First-principles data

| crystal | case | theory | remark | log10 of the forward rate constant in s⁻¹ (200 °C) | log10 of the forward rate constant in s⁻¹ (300 °C) | log10 of the forward rate constant in s⁻¹ (400 °C) | log10 of the reaction probability per collision from the gas (300 °C, if the layer doesn't block it) |
|---|---|---|---|---|---|---|---|
| the reaction MoO2(acac)2* → MoO(acac)2* + O* on Mo(110) precovered with 4.6 O per nm² | 1.75 nm² cell, acac: acetylacetonate | harmonic transition-state theory on RPBE//rev-vdW-DF2 | the barrier may be too high, as the path starts above the reactants' lowest state; the saddle has no imaginary mode on a rigid slab; may be too fast, as any rise to the separated fragments isn't counted | 6.5 | 7.7 | 8.5 | 0.0 |